First-principles data

| formula | space group | case | functional | remark | result |
|---|---|---|---|---|---|
| Ti$_2$HfSiC$_4$ | No. 156 | In at the Ti position (site 1 of 2), 1-in-8 replacement | HSE06 hybrid DFT | - | theoretical max. energy gap near E$_F$ 1.505 eV; theoretical energy of the lowest unoccupied state relative to the highest occupied state 0.000 eV; total spin moment m$_s$ of the cell 1 μ_B; max. atomic spin moment m$_s$ 0.136 μ_B |
| YFe6Si6 | P6/mmm | Ge substituting for Si (site 2 of 3), 1 in 18 | BEEF-vdW | - | near-Fermi-level density of states (DOS, window half-width ≈ 0.4 eV) 0.850 states/eV per atom; spin polarisation near the Fermi level -35.90 %; total spin moment m$_s$ of the cell 23.94 μ_B; max. atomic spin moment m$_s$ 1.493 μ_B |
| Ir$_5$CrMo$_2$ | No. 38 | neutral Ir vacancy (site 3 of 3), 32 atoms per supercell | r2SCAN meta-GGA | - | mean outward displacement of first-shell atoms from the defect site -0.024 Å; largest displacement of a host atom 0.068 Å |
| Au$_5$Sc | No. 12 | - | PET-MAD-S 1.6 (machine-learned potential) | - | average volume per atom 18.0 Å3/atom |
| AuGa5Te8 | P-42m | - | PBEsol+D3(BJ) | doubtful: it includes the strain energy of another functional's geometry | enthalpy of formation -0.18 eV/atom |
| ordered Sn$_{0.3125}$Ge$_{0.125}$Si$_{0.5625}$ | No. 1 | - | DFT (PBEsol) | - | lattice parameter a 4.032 Å; b-axis lattice constant 7.191 Å; length of lattice vector c 14.01 Å |
| NiCo$_2$Hf$_3$Si$_3$ | No. 156 | (11$\bar{2}$0) surface plane, 7.9 Å thick film | r2SCAN meta-GGA | - | near-Fermi-level density of states (DOS, window half-width ≈ 0.2 eV) 0.532 states/eV per atom |
| Ga3AlP2As2 | Fmm2 | neutral Ga vacancy (site 1 of 2), 32-atom cell, from the pure elements | HSE06 hybrid DFT | doubtful: it includes the strain energy of another functional's geometry | E$_f$ 4.92 eV |
| SnIr | No. 164 | Mo at the Sn position, 1-in-18 replacement | HSE06 hybrid DFT | - | near-Fermi-level density of states (DOS, window half-width ≈ 0.4 eV) 0.328 states/eV per atom |
| PdTiZr | No. 129 | Hf at the Zr position, 1-in-8 replacement | DFT (PBEsol) | - | near-Fermi-level density of states (DOS, window half-width ≈ 0.4 eV) 0.819 states/eV per atom |
| Ga$_2$Ag$_2$Mg$_2$Ba | No. 166 | (10$\bar{1}$1) surface plane, 3.9 Å thick film | r2SCAN meta-GGA | - | nearest-neighbor distance averaged over all atoms 2.734 Å; film thickness (nucleus to nucleus) 3.588 Å; shortest interatomic contact 2.488 Å |
| Ba2LaAu | P4mm | (110) surface, 13.8 Å film | r2SCAN meta-GGA | - | nearest-neighbor distance averaged over all atoms 3.425 Å; film thickness (nucleus to nucleus) 12.29 Å; shortest interatomic contact 2.963 Å |
| CuAg$_7$ | No. 123 | neutral Ag vacancy (site 2 of 4), 32 atoms per supercell | DFT (PBEsol) | - | near-Fermi-level density of states (DOS, window half-width ≈ 0.4 eV) 0.284 states/eV per atom |
| CoIr$_8$ | No. 139 | (1 0 0) surface plane, 8.0 Å thick film | r2SCAN+rVV10 | - | magnetization M 0.24 μB/atom |
| MoVO$_5$ | No. 85 | Br at the O position (2-fold site), 1-in-20 replacement | r2SCAN meta-GGA | - | near-Fermi-level density of states (DOS, window half-width ≈ 0.4 eV) 0.188 states/eV per atom; spin polarisation near the Fermi level 56.20 %; total spin moment m$_s$ of the cell 4.999 μ_B; max. atomic spin moment m$_s$ 1.364 μ_B |
| Sc2MoSi2 | P4/mbm | Ta substituting for Sc, 1 in 12 | DFT (PBEsol) | - | near-Fermi-level density of states (DOS, window half-width ≈ 0.4 eV) 0.582 states/eV per atom |